Calculated properties

## dissociation of Ni(cyclo[CCHCHCHCH])(NO)* into Ni(NO)* and cyclo[CCHCHCHCH]* on the Si-terminated NiSi₂(111) surface
r²SCAN+rVV10//rev-vdW-DF2 results
remark: this method puts whole depositions too far uphill
ΔEr (each adsorbed species calculated separately): 0.44 eV

## the reaction TiI4* + Si* → TiI3* + SiI* on Si-terminated C54-TiSi2(111) precovered with 8.8 Si per nm², 1.36 nm² cell
harmonic transition-state theory on optB88-vdW//rev-vdW-DF2 results
remark: the same calculation in rev-vdW-DF2 missed its lab check on clean surfaces' barriers; may be too fast, as any rise to the separated fragments isn't counted
log10 of the forward rate coefficient in s⁻¹ per surface site at 200 °C, for unit coverages of the reactants: 8.2
log10 of the forward rate coefficient in s⁻¹ per surface site at 300 °C, for unit coverages of the reactants: 8.9
log10 of the forward rate coefficient in s⁻¹ per surface site at 400 °C, for unit coverages of the reactants: 9.4